DFT results

In2Cu3ScO6 (No. 164)
functional: HISS
computed bandgap energy: 2.76 eV

PbHgBe2Te4 (P3m1)
functional: HSE06
computed bandgap energy: 0.00 eV

Y2Se3 (R-3c)
functional: MVS
computed bandgap energy: 2.69 eV

ScAlGe2O7 (No. 5)
functional: r2SCAN0
computed bandgap energy: 7.08 eV

AuTa2 (No. 69), cell parameters taken from Ta2Pd
functional: LDA
computed bandgap energy: 0.00 eV

Li2Na2Cs4TeSe3 (No. 42), at a pressure of 6 GPa
functional: HSE06
computed bandgap energy: 3.00 eV

InTiAg2O4 (No. 12)
functional: HSE06
remark: not the ground state; doubtful
computed bandgap energy: 0.53 eV

Cu2Zr (No. 11), cell parameters taken from ZrGe2
functional: LAK
computed bandgap energy: 0.00 eV